Calculated properties

| compound | system | functional | remark | formation energy relative to NH$_3$(g) and H$_2$(g) [eV] |
|---|---|---|---|---|
| NH$_2$NH adsorbed on Ru(10$\bar{1}$5) precovered with 2,3-dimethylbutadiene at 1.2 molecules per nm² | 1.69 nm² cell, dmbd: 2,3-dimethylbutadiene | RPBE//rev-vdW-DF2 | the same calculation in rev-vdW-DF2 missed its lab check on clean surfaces | 1.18 |